{"compound": "pyridine adsorbed on Ir(111), with a quarter layer of O in fcc hollows (2×2)", "system": "non-dissociative adsorption, θ = 0.98 nm⁻²", "method": "rev-vdW-DF2", "remark": "at best metastable, as a reacted form is lower in r2SCAN+rVV10", "shortest adsorbate–surface N–Ir distance [Å]": 2.15}